Simulation summary

Calculations on the step along [011] on the (100) surface of Rh [Fm-3m] (unreconstructed, one layer high) with r²SCAN+rVV10 on rescaled PBEsol geometries (remark: not checked against measurements; not resolved from the numerical error) yield a step-step interaction coefficient A (energy per unit length A/w², terrace width w) of 159 meV Å.
With LDA on rescaled PBEsol geometries, we obtain for the [001] step on the (110) surface of molybdenum [Im$\bar{3}$m] (no reconstruction, monolayer-high) (remark: not checked against measurements; not resolved from the numerical error) a step-step interaction coefficient A (energy per unit length A/w², terrace width w) of -146 meV Å.